formula & space group & case & theory & remark & result \\
\hline
O_Te in free-standing monolayer 2H-WTe2 & - & - & dielectric-dependent range-separated hybrid r2SCAN & a charge is only barely stable & stable charge state at midgap Fermi level 0.00 e; upper limit of the stable charge-state range 0.00 e; most negative thermodynamically stable charge -1 e \\
e + WCl5(AsH3) → Cl + WCl4(AsH3)+ + 2e (dissociative ionization, gas phase) & - & - & B2GP-PLYP-D3(BJ)//ωB97X-D3(BJ) & not checked against measurements & thermochemical threshold at 0 K 10.36 eV \\
process e⁻ + WCl4(OH) → WCl4 + OH⁻ (dissociative attachment, gas phase) & - & - & ωB97M-V//ωB97X-D3(BJ) & not checked against measurements & thermochemical threshold at 0 K 1.75 eV \\
180°-twisted bilayer with a lower MoS2 layer on AbA sites and an upper WS2 layer on BaB sites & - & stacking written from the bottom layer up, anion sites capitalized, lattice mismatch fully accommodated by strain & DFT-LDA & not checked against measurements & interlayer distance between facing atomic planes 2.934 angstrom; electrostatic potential of the top vacuum region relative to the bottom one 40.7 mV; rigid-layer shear (C) mode frequency 22.8 cm^-1; rigid-layer LBM frequency 36.3 cm^-1 \\
bixbyite indium oxide & #206 & (N_O + Ge_In) complex, q = +1, S = 1/2, 6-fold coordinated In site with a mean O–In distance of 2.18 Å, approximate C1 symmetry & DD-PBE0 on HSE06 geometries & this charge is never the stable one & total spin population on the Ge atoms -0.01 electrons; total spin population on the In atoms 0.00 electrons; total spin population on the N atoms 0.83 electrons; total spin population on the O atoms 0.18 electrons \\
manganese substituting for aluminum at the 180-degree domain wall on (10-10) in wurtzite AlN & - & zigzag inversion domain boundary (IDB*), charge state q = -1, one defect per 93 Å² of wall & HSE06 on r2SCAN+rVV10 geometries & not checked against measurements; uncorrected for its images' field, which can attract the wall & defect binding energy at the domain wall, where positive values favor binding 0.046 eV; magnitude of the defect energy difference between the two domains 0.000 eV \\
AlMe2Cl adsorbed on AlN(0001), with OH on three in four of the top Al atoms and H2O on the rest & - & 1.00 intact molecules per nm² & RPBE-D3//r2SCAN+rVV10 & not checked against measurements; the slab has an unscreened polarization field; the surface is metastable, as it has a lower form & adsorption energy with respect to 1/2 (AlMe2Cl)2(g) -0.80 eV \\
clean Mo(110) surface & - & reaction pyrrole → NC4H4* + H* (by N-H scission), 1.12 nm² supercell & r2SCAN+rVV10 & - & Bader atomic charge of the N atom taking part in the reaction, at the transition state -1.08 e; Bader atomic charge of the H atom taking part in the reaction, at the transition state 0.03 e \\